Calculated properties

Sn5Ge3Si2 [Cm] was studied in DFT-PBEsol, where its computed band gap equals 0.00 eV.